Computed values

Crystal; Symmetry; Case; Functional; Result
ordered Al0.5In0.5GaO3; R3, #146; neutral indium-on-aluminum antisite, simulation box of 40 atoms; LDA; "theoretical largest energy gap near the Fermi level 2.515 eV; theoretical energy separation between the highest filled and lowest empty states 2.515 eV"
rock-salt MgS; Fm-3m; (001) surface, 15.7 Å film; HSE06@PBE; ionization potential (IP) 6.17 eV
lithium thiophosphate; I-42m, #121; (100) face, 11.2 Å slab; HSE06@PBE; theoretical E_gap 3.29 eV
tungsten ruthenium oxide WRuO4; P-421m, #113; -; GGA-PBEsol; "G_Hill 109.7 GPa; aggregate Young's modulus Y (VRH) 292.2 GPa; C11 378.1 GPa; C12 288.0 GPa; C13 218.9 GPa; C33 405.9 GPa"